Calculated properties

- isolated neutral K–Pt atom pair, lowest electronic state found, relative to the separate atoms: scalar-relativistic LDA (remark: not checked against measurements; lacks spin-orbit coupling, which matters here) interaction energy (1 Å apart) 141.2 eV, interaction energy (1.1 Å apart) 88.01 eV, interaction energy (1.2 Å apart) 54.82 eV, interaction energy (1.3 Å apart) 33.58 eV, interaction energy (1.4 Å apart) 19.89 eV, interaction energy (1.5 Å apart) 11.12 eV